Computed values

When Au1 F32 Pa4 Tl11 (P1) is calculated with PBE0, the ΔEf is -2.92 eV/atom.

When O24 Pt1 W7 (P-1) is calculated with r2SCAN+U, the ΔEf is -1.92 eV/atom.

When Co3AuGa2 (Pmma) is calculated with r2SCAN, the ΔEf is 0.00 eV/atom.

When Nd3 Pt2 (R-3) is calculated with r2SCAN, the ΔEf is -1.03 eV/atom.

When Hf1 Ni4 P4 (P4/mmm) is calculated with r2SCAN, the ΔEf is -0.64 eV/atom.

When Ga1 N4 Nb1 Si2 (P-6m2) is calculated with r2SCAN, the ΔEf is -0.98 eV/atom.

We ran r2SCAN+U on O1-cobalt dioxide and found that its ΔEf is -0.83 eV/atom.

When Cr1 Mg1 N2 (P6_3/mmc) is calculated with r2SCAN, the ΔEf is -0.82 eV/atom.

We ran r2SCAN on Ag2 B2 Lu1 Na1 Pt6 (R3m) and found that its ΔEf is -0.57 eV/atom.

When Ba2 Mg1 O6 Te1 (R-3m) is calculated with r2SCAN, the ΔEf is -2.50 eV/atom.

We ran r2SCAN on C3 Hf8 N4 (C2/m) and found that its ΔEf is -1.52 eV/atom.

We ran r2SCAN on Ni11IrTe8 (Pm) (no spin) and found that its ΔEf is -0.12 eV/atom.

When Cu1 O3 V1 (Imma) is calculated with r2SCAN+U, the ΔEf is -1.71 eV/atom.

When K1 O1 Te2 Ti2 (P4/mmm) is calculated with r2SCAN+rVV10, the ΔEf is -1.69 eV/atom.

When Fe4 Hg1 Mn1 (Cmcm) is calculated with r2SCAN, the ΔEf is 0.06 eV/atom.

We ran r2SCAN+rVV10 on B2 Cu2 S3 Se1 (C2) and found that its ΔEf is -0.39 eV/atom.